crystal, case, functional, remark, result
amorphous SiO2 functionalized with Si-CH3 at 4.1 groups per nm², "etch step (*O)3Si(CH3) + HF(g) → (*O)3SiF + CH4(g) (HF replacing CH3), Si center with bond distances of 1.61, 1.64 and 1.66 Å to O and 1.84 Å to C before reaction, 1.84 Å bond cleaved, 1.45 nm² simulation cell", rev-vdW-DF2//r2SCAN+rVV10, not checked against measurements; one patch of a glass that a learned potential made; one site of one small amorphous model, E_ads = E(surface + reactant) − E(surface) − E(reactant) -0.42 eV
"Si(100)-(2×1) slab fully Cl-capped at the dimers, one Cl per dimer atom", "etch step (*Si)2(*SiCl)Si• + HBr(g) → (*Si)2(*SiCl)SiBr + H(g) (the dangling bond taking Br from HBr), cell area 1.18 nm²", rev-vdW-DF2//r2SCAN+rVV10, not checked against measurements, "E_ads of the reactant prior to reaction (more negative = stronger binding) -0.28 eV; ΔE_rxn (separated reactants → separated products) 0.44 eV; ΔE_rxn (separated reactants → adsorbed products, before desorption) 0.37 eV; desorption energy (E_des) of the gas-phase product 0.07 eV"
otherwise H-terminated Si(001)-(2×1) with rebonded SB steps, "reaction Si2H6(g) → Si2H5* + H* (dissociative adsorption; Si2H5 goes to the Ge atom and H to the Si atom) at two neighbouring rebonded atoms at a step's foot (bare Si and bare Ge), surface supercell of 4.73 nm²", r2SCAN+rVV10, not checked against measurements, "adsorption energy before reaction, E(adsorbed) − E(separated) -0.53 eV; energy change on going from the separated reactants to the product -2.44 eV"
hydrogen-terminated Ge(001)-2×1 surface, "reaction Si3H8(g) + H* → SiH3* + Si2H6(g) (exchange with a surface group; the molecule's Si atom gives one of its own H atoms to the leaving group, and takes the surface's) at a surface Ge atom, surface supercell of 2.56 nm²", RPBE//r2SCAN+rVV10, not checked against measurements, "adsorption energy before reaction, E(adsorbed) − E(separated) 0.42 eV; ΔE_rxn from the separated reactants to the separated products -0.20 eV; ΔE_rxn from the separated reactants to the adsorbed products, prior to desorption 0.02 eV; E_des of the gaseous product -0.22 eV"
"β-Si3N4 (0001) surface with NH2 and NH densities of 6.0 and 6.0 nm⁻², respectively", "reaction N-H* + Si(nPr)Cl3 → N-Si(nPr)Cl2* + HCl (first ligand exchange), surface supercell of 1.50 nm²", rev-vdW-DF2//r2SCAN+rVV10, not checked against measurements, "adsorption energy before reaction, E(adsorbed) − E(separated) -0.47 eV; energy change from the separated reactants to the separated products, at the energetically preferred site found -0.18 eV"
anatase TiO2(001) with a terminal hydroxyl coverage of 4.7 OH/nm², "reaction O-Ti(OiPr)3* + O3 → O-Ti(OiPr)2(OCMe2-OOOH)* (oxidant's insertion; following O-H* + Ti(OiPr)4 → O-Ti(OiPr)3* + iPrOH; the grafted Ti is bonded to one O and one OH of the surface), surface supercell of 1.28 nm²", RPBE//r2SCAN+rVV10, not checked against measurements, "adsorption energy before reaction, E(adsorbed) − E(separated) 0.38 eV; energy change on going from the separated reactants to the product -1.67 eV"
amorphous HfO2 with 6.7 F per nm², "ligand transfer F* + SnCl4 → Cl* + SnFCl3, which hands Cl to a top Hf atom (originally bonded to 5 F and 1 O), 1.19 nm² cell", r2SCAN+rVV10, "not checked against measurements; one patch of a glass that a learned potential made; the surface is metastable, as it has a lower form", "E_ads of the reactant prior to reaction (more negative = stronger binding) -1.24 eV; ΔE_rxn (separated reactants → separated products) 0.57 eV; ΔE_rxn (separated reactants → adsorbed products, before desorption) -0.69 eV; desorption energy (E_des) of the gas-phase product 1.25 eV"
otherwise hydrogen-covered 4H-SiC(11-20), "reaction BH3(g) → BH2* + H* (dissociative adsorption; BH2 goes to the C atom and H to the Si atom) at two bonded surface atoms (bare Si and bare C), surface supercell of 1.07 nm²", HSE06-D3(BJ)//r2SCAN+rVV10, not checked against measurements; the adsorbed state is at another site, "adsorption energy before reaction, E(adsorbed) − E(separated) -1.02 eV"